compound  case  functional  remark  segregation energy from a substitutional site in bulk Rh (negative if bound) [eV]
Ge at the fcc Rh Σ5 (310)[001] symmetric tilt GB  Rh substitutional site, 0.6 Å off the boundary plane, 1 solute/0.91 nm²  r2SCAN  this method missed its lab check  -0.62